{"compound": "bare TiN(100)", "system": "reaction Ru(tmm)(CO)3 → Ru(tmm)(CO)2* + CO* (Ru(tmm)(CO)3 = tricarbonyl(trimethylenemethane)ruthenium) at a full inhibitor layer of 3-hexyne (bound by hexyne → C6H9* + ½ H2; 2.8 per nm²), 1.78 nm² cell, gas at 10 Pa", "method": "transition-state theory on optB88-vdW//r²SCAN+rVV10", "remark": "not checked against measurements; from a constrained structure, not a true saddle; its electronic state is in doubt; the product can fall back, so it assumes a further step that takes 1 s; with estimated vibrations", "log10 of the net rate per site in s⁻¹, ignoring competing reactions (150 °C)": -18.0, "log10 of the net rate per site in s⁻¹, ignoring competing reactions (250 °C)": -17.2, "log10 of the net rate per site in s⁻¹, ignoring competing reactions (350 °C)": -16.6}
{"compound": "amorphous Si3N4 with 4.3 F and 4.3 NH per nm²", "system": "band of the N-H stretch of NH bonded to two Si (3 modes per cell), lateral cell size 1.2 nm²", "method": "r²SCAN+rVV10", "remark": "not checked against measurements; one small patch, and a learned potential made the glass", "infrared intensity (per cell, field normal to the surface) [km/mol]": 49}
{"compound": "gaseous NbCl5(CO)", "system": "name: carbonylpentachloroniobium", "method": "binary-encounter-Bethe (BEB) theory on Hartree-Fock orbitals with an ωB97M-V threshold", "remark": "not checked against measurements; Hartree-Fock's electronic state may differ from DFT's", "total electron-impact ionization cross section at 100 eV [Å²]": 20.0, "total electron-impact ionization cross section at 200 eV [Å²]": 15.9, "total electron-impact ionization cross section at 500 eV [Å²]": 9.37, "total electron-impact ionization cross section at 1000 eV [Å²]": 5.68}
{"compound": "aqueous [Ti(C5H8NO2)(OH)3(H2O)]", "system": "distorted octahedral, singlet, ligand bound by 1 amine N and 1 carboxyl O; ligand, in any protonation state: L-prolinate", "method": "B3LYP-D4/C-PCM with no outer waters", "O-H bond length of the most positive H [Å]": 0.971, "zero-point energy [kJ/mol]": 517.8, "coordination number of Ti": 6}
{"compound": "polar o-phase (Pca21) Hf0.5Zr0.5O2 (001) film with 6 layers of metal ions and vacuum on both sides", "system": "polar axis c, Hf and Zr in alternate planes, at -3% biaxial strain, with 1 × (OH⁻ added on the positive face and H⁺ added on the negative face) per 25 Å² cell", "method": "r²SCAN+rVV10", "remark": "not checked against measurements", "polar displacement in the film's middle as a share of the bulk's (along the bulk's direction) [%]": 102, "polar displacement of the cations relative to the anions in the film's middle (in-plane magnitude) [Å]": 0.010, "polar displacement of the cations relative to the anions in the film's middle (toward the positive face) [Å]": 0.315}
{"compound": "splitting of surface-bound HCl into adsorbed chlorine and hydrogen atoms on Al-terminated RuAl(100)", "method": "harmonic transition-state theory on RPBE//rev-vdW-DF2", "remark": "no saddle was found on the path", "log10 of the forward rate constant in s⁻¹ (200 °C)": 12.6, "log10 of the forward rate constant in s⁻¹ (300 °C)": 12.9, "log10 of the forward rate constant in s⁻¹ (400 °C)": 13.1, "log10 of the backward rate constant in s⁻¹ (300 °C, per site at unit coverages)": -2.3, "log10 of the reaction probability per collision from the gas (300 °C)": -1.0}
{"compound": "InGaZnO4", "space_group": "P2/m", "system": "Al on Ga's site next to Si on Ga's site, Ga and Zn ordered in rows, charge +1, C1 but nearly Cs symmetry, local vibrational mode: the highest of 6, mainly a stretch of O-Si", "method": "r2SCAN", "remark": "its lab check passed, but had no case like this", "harmonic wavenumber [cm-1]": 911, "harmonic wavenumber (³⁰Si in place of ²⁸Si at the defect's Si) [cm-1]": 899, "harmonic wavenumber (¹⁸O in place of ¹⁶O at an O 1.63 Å from the defect's Si) [cm-1]": 886}
{"compound": "AsH3 adsorbed on a bare NiSi(010) slab, Pnma convention with the shortest lattice constant along b", "system": "intact molecule, surface coverage 0.89 nm^-2", "method": "RPBE", "remark": "the thin slab distorts; the surface is metastable, as it has a lower form; at best metastable, as a reacted form is lower in r2SCAN+rVV10", "shortest bond from adsorbate As to surface Ni [Å]": 2.40}